Computed values

When NaLa2TaS6 (R3) is calculated with PBEsol, the C33 is 31.95 GPa, the C44 is 17.13 GPa, the highest zone-center phonon frequency of the computed cell is 375.1 cm-1, the Voigt-Reuss-Hill Poisson ratio ν_VRH is 0.326, the polycrystalline longitudinal elastic wave velocity v_l is 3.449 km s⁻¹ and the polycrystalline transverse sound velocity is 1.751 km s⁻¹. We ran HSE06 on Ni6HfAl (P-6m2) and found that its C33 is 334.3 GPa, its C44 is 56.59 GPa, its Voigt-Reuss-Hill Poisson ratio ν_VRH is 0.335, its polycrystalline longitudinal elastic wave velocity v_l is 5.412 km s⁻¹, its polycrystalline transverse sound velocity is 2.698 km s⁻¹ and its Debye temperature (elastic) is 395.2 K.